Formula & Space group & Theory & CIE 1976 lightness & CIELAB a* & Color parameter b* & C*$_{ab}$ \\
\hline
YIr6Ge3Si & P-6m2 & DFT (r2SCAN) & 75 & 1 & 2 & 2 \\
ordered YTe$_{0.75}$Se$_{0.25}$ & Cmmm & r2SCAN+rVV10 & 66 & 6 & 32 & 32 \\
AuIr$_3$Sr$_2$Sb$_4$ & P$\bar{4}$m2 & DFT (r2SCAN) & 72 & 2 & 5 & 6 \\
La$_6$SiP$_2$Te$_3$ & C2/m & r2SCAN+rVV10 & 60 & -5 & -6 & 8 \\
AgTiHf$_2$N & P4/mmm & DFT (r2SCAN) & 76 & 1 & 0.00 & 1 \\
Ti$_4$ON$_3$ & Pm$\bar{3}$m & DFT (r2SCAN) & 92 & -2 & 19 & 19 \\
Bi$_2$AgSc & P4/nmm & r2SCAN+rVV10 & 82 & -1 & 1 & 2 \\
Zn$_5$Pd$_6$Y & Cmmm & DFT (r2SCAN) & 77 & 4 & 4 & 6 \\
AlGa$_2$Pt$_2$ & P$\bar{3}$m1 & DFT (r2SCAN) & 71 & 2 & -6 & 6 \\
Co$_2$Sc$_6$Ge & Immm & DFT (r2SCAN) & 78 & 1 & 0.00 & 1 \\
alpha-Zr & P63/mmc & DFT (r2SCAN) & 84 & -2 & 2 & 3 \\
BiAuLa & C2/m & r2SCAN+rVV10 & 77 & 2 & 1 & 3 \\
Ga$_2$VTa$_8$ & C2/m & DFT (r2SCAN) & 79 & 1 & 4 & 4 \\
CuCo$_3$ & R$\bar{3}$m & DFT (r2SCAN) & 83 & 1 & 4 & 4 \\
Ag$_2$MgSr & P6$_3$/mmc & DFT (r2SCAN) & 88 & 2 & 0.00 & 2 \\
Al$_7$ZnLa$_2$ & P$\bar{4}$m2 & DFT (r2SCAN) & 82 & 2 & -2 & 3 \\
Al$_{12}$GaZn$_3$ & P4/mmm & DFT (r2SCAN) & 95 & -1 & -2 & 2 \\
Ga$_2$Pt$_9$Hf & P4/mmm & DFT (r2SCAN) & 82 & -1 & -3 & 3 \\
Rh2HfIn & Fm-3m & DFT (r2SCAN) & 69 & 9 & -5 & 10 \\
Zn$_4$Pt$_2$Ni$_3$ & C2/m & DFT (r2SCAN) & 82 & 2 & 6 & 7 \\
AuNbTa$_3$ & P$\bar{1}$ & DFT (r2SCAN) & 81 & 2 & 5 & 6 \\
AlZnMg & Imma & DFT (r2SCAN) & 92 & 1 & -1 & 2 \\
Al$_2$Ir$_2$Mn$_2$TaZr & P$\bar{4}$m2 & DFT (r2SCAN) & 74 & 0.00 & 3 & 3 \\
BaCaZnIn & F-43m & DFT (r2SCAN) & 82 & -3 & -1 & 3 \\
Cu$_2$Ta$_4$N & Fd$\bar{3}$m & DFT (r2SCAN) & 78 & 4 & 6 & 7 \\
GaZnCuPd & F$\bar{4}$3m & DFT (r2SCAN) & 77 & 36 & 12 & 38 \\
BaC$_8$ & P6/mmm & DFT (r2SCAN) & 81 & -2 & 13 & 13 \\
La3Pd7Ga4 & C2/m & DFT (r2SCAN) & 76 & 0.00 & 1 & 1 \\
Ga$_6$Cu$_6$Y & Immm & DFT (r2SCAN) & 82 & 0.00 & -2 & 2 \\
Ir$_3$Ni & I4/mmm & DFT (r2SCAN) & 89 & 0.00 & 1 & 1 \\
InTe & P63/mmc & r2SCAN+rVV10 & 72 & -6 & -5 & 8 \\
GaPd$_{12}$Y$_3$ & P4/mmm & DFT (r2SCAN) & 77 & -1 & -4 & 4 \\